DFT results

AgCu2Ti in F-43m was studied in PBEsol, where its atomic volume equals 13.9 Å^3/atom.